Computed values

Q: What does r²SCAN give for Ba2LuHfHO5 in P4/mmm, No. 123?
A: The average volume per atom is 15.0 Å3/atom.